Simulation summary

At the Stillinger-Weber (force field) level, a sheet of WS2 (+1% uniaxial strain in its plane, at right angles to a shortest lattice vector) shows a lowest q = 0 optical phonon frequency ν_opt (minus sign if imaginary) of 276.3 1/cm.
According to DFT (PBE), Sr4AlNbO8 [C2/m] has a lowest q = 0 optical phonon frequency ν_opt (minus sign if imaginary) of 89.75 1/cm.
According to DFT (PBE), B4 MgO (+2% biaxial strain in the (10-10) plane, other dimensions held) has a lowest q = 0 optical phonon frequency ν_opt (minus sign if imaginary) of 181.8 1/cm and a mean high-frequency relative permittivity of 3.015. Measurements on unstrained MgO (cubic, Fm-3m) find an electronic permittivity of 2.964.
According to MEAM (force field), Pd3Fe [Pmmn] has a lowest q = 0 optical phonon frequency ν_opt (minus sign if imaginary) of 88.21 1/cm.
According to PBE+D3, MgZnPF [P-6m2, #187] has a lowest q = 0 optical phonon frequency ν_opt (minus sign if imaginary) of 100.2 1/cm.
At the PET-OMAD-S+D3(BJ) (machine-learned potential) level, gamma-GaSe (-1.2% biaxial strain in the (0001) plane) shows a lowest q = 0 optical phonon frequency ν_opt (minus sign if imaginary) of 49.09 1/cm.
At the DFT (PBE) level, Ni3MgO4 [Pm-3n] shows a lowest q = 0 optical phonon frequency ν_opt (minus sign if imaginary) of -195.7 1/cm.
According to DFT (PBEsol), hexagonal Pd2Si (at 2.5 GPa) has a lowest q = 0 optical phonon frequency ν_opt (minus sign if imaginary) of 53.08 1/cm.
According to PET-OMat-S+D3(BJ) (machine-learned potential), Mg2AsI [R3m, #160] (on the lattice of Mg2AsBr) has a lowest q = 0 optical phonon frequency ν_opt (minus sign if imaginary) of 42.85 1/cm.
According to PET-MAD-S 1.6 (machine-learned potential), Hf5C2N3 [R-3m] has a lowest q = 0 optical phonon frequency ν_opt (minus sign if imaginary) of 72.61 1/cm.
At the PET-OMat-S (machine-learned potential) level, Sn2AuIn [Fm-3m, #225] shows a lowest q = 0 optical phonon frequency ν_opt (minus sign if imaginary) of 30.66 1/cm.
At the PET-OMat-S (machine-learned potential) level, HfTi3Si3Ge [Pm, #6] shows a lowest q = 0 optical phonon frequency ν_opt (minus sign if imaginary) of 121.4 1/cm.